DFT results

We ran r²SCAN+rVV10 on the band of the antisymmetric N-H stretch of hydrogen-bonded NH2 bonded to Si (one mode per cell) on amorphous Si3N4 with 4.3 NH2 and 4.3 NH per nm² (1.2 nm² cell) (remark: such values missed their lab check in r2SCAN+rVV10; one small patch, and a learned potential made the glass; rough for a hydrogen-bonded group) and found that its anharmonic vibrational frequency in the Morse approximation is 3485 cm⁻¹.
When the band of the O-H stretch of hydrogen-bonded OH bonded to Si (the higher in wavenumber of 2 such; one mode per cell) at the reacting site after the step Hf-O-H* + SiCl4 → Hf-O-SiCl3* + HCl (earlier: HfCl4 binds at O-H and loses Cl as HCl, then H2O replaces the grafted group's Cl with OH, releasing HCl (three times)) on SiO$_2$(101) (α-cristobalite, 4.9 single silanols/nm²) (1.6 nm² cell) is calculated with r²SCAN+rVV10 (remark: such values missed their lab check in r2SCAN+rVV10; the product may have lower forms; rough for a hydrogen-bonded group), the anharmonic vibrational frequency in the Morse approximation is 3236 cm⁻¹.